First-principles data

Crystal	System	Theory	Remark	XPS chemical shift of Al 2p3/2 from the substrate component [eV]
Al2O3 (amorphous, 7.2 surface OH per nm²)	surface Al atom (bonded to 5 O, and to I of the adsorbate; 2.0 Å below the adsorbate-free surface's top heavy atom) beside intact adsorbed HfI4, coverage 0.90 per nm²	PBEsol ΔSCF on r2SCAN+rVV10 geometries	its lab check passed, but had no case like this; one small patch, and a learned potential made the glass; the surface is metastable, as it has a lower form; a bond of the surface opens	0.35